Al(C2H5)3/RuAl(110) with mixed Al/Ru termination | rev-vdW-DF2 | C–H bond distance in the adsorbate 1.14 Å
adsorbed CH3OH on Me-amd-precovered (3.1 nm⁻²) Ru(0001), 1.59 nm² cell, Me-amd: N,N'-dimethylacetamidinate | rev-vdW-DF2 | C–H bond distance in the adsorbate 1.10 Å | C–O bond distance in the adsorbate 1.43 Å | O–H bond distance in the adsorbate 0.97 Å
CH4 adsorbed on Al/Ir-terminated IrAl(110) precovered with 7.8 CH3 per nm², 1.02 nm² cell | rev-vdW-DF2 | C–H bond distance in the adsorbate 1.10 Å